Computed values

I4_1/amd HfSiO4 (110) on a Fm-3m NbN (100) substrate by r²SCAN+rVV10 (remark: an idealized interface; this method failed its lab check) => inverse interface capacitance (electronic and ionic response) -0.4 m²/F, relaxed-ion equivalent oxide thickness change ΔEOT -0.1 Å
Fd-3m La2Hf2O7 (110) on a P6_3/mmc Ti (0001) substrate by r²SCAN+rVV10 (remark: an idealized interface; this method failed its lab check) => inverse interface capacitance (electronic and ionic response) -0.1 m²/F, relaxed-ion equivalent oxide thickness change ΔEOT 0.0 Å
P6_3mc AlN (10-10) on an Im-3m Mo (110) substrate by r²SCAN+rVV10 (remark: an idealized interface; this method failed its lab check) => inverse interface capacitance (electronic and ionic response) -1.2 m²/F, relaxed-ion equivalent oxide thickness change ΔEOT -0.4 Å
P4_2/nmc HfO2 (001) (distorted by relaxation) on a Fm-3m TiC (100) substrate by r²SCAN+rVV10 (remark: an idealized interface; this method failed its lab check) => inverse interface capacitance (electronic and ionic response) 0.3 m²/F, relaxed-ion equivalent oxide thickness change ΔEOT 0.1 Å